Computed values

[ωB97M-V//r²SCAN+rVV10] hydroxyl-terminated β-Ga2O3(010), 5.8 terminal OH and 5.8 bridging OH per nm², reaction O-GaEt2* + O3 → O-GaEt(CH2CH2-OOOH)* (oxidant's insertion; following O-H* + GaEt3 → O-GaEt2* + C2H6; the grafted Ga is bonded to one O and one OH of the surface), cell cross-section 1.37 nm² parallel to the surface (remark: not checked against measurements; an electron probably moves on adsorption; the surface has already gained unpaired spins): reactant adsorption energy (negative if bound) = -1.25 eV